DFT results

DFT-LDA predicts that CaPdAg<sub>4</sub> [F-43m] (-0.5% isotropic strain within the (111) plane) has a near-Fermi-level density of states (DOS, window half-width ≈ 0.2 eV) of 0.268 states/eV per atom.
r2SCAN+rVV10 predicts that Sn<sub>3</sub>Ge [Fm-3m] (remark: doubtful: the k-mesh, or the interpolation on it, may be too coarse) has a near-Fermi-level density of states (DOS, window half-width ≈ 0.2 eV) of 0.483 states/eV per atom and a mean Fermi velocity ⟨v<sub>F</sub>⟩ of 13.44 10⁵ m/s.
mBEEF gives BaLaNi<sub>2</sub>As<sub>2</sub> [P-3m1] a near-Fermi-level density of states (DOS, window half-width ≈ 0.2 eV) of 0.365 states/eV per atom.
PBEsol+SOC gives MoVS<sub>2</sub>Se<sub>2</sub> [P3m1] (at 2 GPa) a near-Fermi-level density of states (DOS, window half-width ≈ 0.2 eV) of 0.341 states/eV per atom, a maximum spin magnetic moment on a single atom of 0.673 μ_B and a max. abs. orbital moment on a single atom of 0.002 μ_B.
r²SCAN gives MoRh2 [Cmcm] (on the lattice of MoPd2) a near-Fermi-level density of states (DOS, window half-width ≈ 0.2 eV) of 0.929 states/eV per atom, an isotropically averaged Drude plasma energy of 4.707 eV and a ⟨ρλ⟩ (orientational average) of 9.072 10⁻¹⁶ Ω m².
SCAN+rVV10 predicts that Ti2SiAsTe2 [P-4m2] has a near-Fermi-level density of states (DOS, window half-width ≈ 0.2 eV) of 0.327 states/eV per atom.
r²SCAN predicts that TaMo2N [Cmmm] has a near-Fermi-level density of states (DOS, window half-width ≈ 0.2 eV) of 0.571 states/eV per atom and a mean Fermi velocity ⟨v<sub>F</sub>⟩ of 4.389 10⁵ m/s.
r²SCAN gives SrLiO<sub>2</sub> [P4/mmm] a near-Fermi-level density of states (DOS, window half-width ≈ 0.2 eV) of 0.849 states/eV per atom, a mean Fermi velocity ⟨v<sub>F</sub>⟩ of 2.385 10⁵ m/s, an isotropically averaged Drude plasma energy of 3.657 eV, a ħω_p,ab of 4.454 eV, a ⟨ρλ⟩ (orientational average) of 10.82 10⁻¹⁶ Ω m² and a resistivity–mean free path product in the basal plane of 7.410 10⁻¹⁶ Ω m².
r²SCAN predicts that Pd [R-3m] has a near-Fermi-level density of states (DOS, window half-width ≈ 0.2 eV) of 2.214 states/eV per atom, an isotropically averaged Drude plasma energy of 6.066 eV, a ħω_p,ab of 6.564 eV, an intraband plasma frequency ω<sub>p</sub> (E ∥ c) of 4.920 eV, a ⟨ρλ⟩ (orientational average) of 4.889 10⁻¹⁶ Ω m² and a resistivity–mean free path product in the basal plane of 4.082 10⁻¹⁶ Ω m². Measurements on Pd (Fm-3m) find a plasma energy of 5.5 eV.
optB86b-vdW gives Ti<sub>2</sub>VSi<sub>2</sub> [P4/mbm] a near-Fermi-level density of states (DOS, window half-width ≈ 0.2 eV) of 0.556 states/eV per atom.
MS-PBEl gives MgScHf2N [P4/mmm] a near-Fermi-level density of states (DOS, window half-width ≈ 0.2 eV) of 0.470 states/eV per atom.
HSE06+D3(BJ) gives VWS3Se [P3m1, no. 156] ((0001) biaxial strain, ε = +1%) a near-Fermi-level density of states (DOS, window half-width ≈ 0.2 eV) of 0.062 states/eV per atom, a DOS spin polarization near E<sub>F</sub> of 59.08 %, a maximum spin magnetic moment on a single atom of 1.097 μ_B, a strain-induced change in total energy of 2.144 meV/atom and an average in-plane stress (tensile positive) of 2.143 GPa.